DFT results

With r2SCAN meta-GGA, we obtain for Re on In's site in zinc-blende InP (F-43m) (neutral) a Re off-centering distance d_off of 0.00 angstrom.